## 2H-WSe2, K in an interstitial position (K_{i})
r2SCAN+rVV10 results
nearest-neighbour K–Se distance, charge state +1: 2.75 Å